Calculated properties

According to r²SCAN+rVV10 with HSE06 band edges, scandium(III) selenide (001) covered by cadmium fluoride (110) has a VBO (CdF₂ − Sc₂Se₃) of -4.84 eV and a CBO (CdF₂ − Sc₂Se₃) of -0.861 eV. According to r²SCAN+rVV10 with HSE06 band edges, potassium peroxide (110) covered by magnesium fluoride (110), fit 3 has a VBO (MgF₂ − KO) of -5.03 eV and a CBO (MgF₂ − KO) of 0.361 eV.